DFT results

With optB88-vdW, we obtain for Al1 C1 Ti1 W1 (P-3m1) a mean atomic volume of 13.6 Å^3/atom.